Simulation summary

B2GP-PLYP-D3(BJ)//ωB97X-D3(BJ) run on gaseous HfCl3(OH), name: trichloro(hydroxo)hafnium (remark: not checked against measurements) finished: IE_v = 11.50 eV, adiabatic ionisation potential (AIP) = 11.06 eV, EA_ad = 0.59 eV, anion vertical detachment energy = 2.08 eV
PBEsol + Landauer transport run on rock-salt TiC(001) / bcc W(110) junction, from bottom to top, interface supercell of 5:7 surface cells, strain no more than 1.8%, close-packed rows 9° off those of the crystal before (remark: the same calculation in r2SCAN missed its lab check on sharp joins of pure metals; an idealized interface) finished: RA = 7.17 fΩ m², average electron backscattering probability at the interface for incidence from the lower TiC = 63.9 %, 1 − T̄ for electrons incident from the upper W (T̄ = mean transmission probability) = 88.4 %, Landauer conductance divided by cross-sectional area = 0.1061 ×10¹⁵ S/m²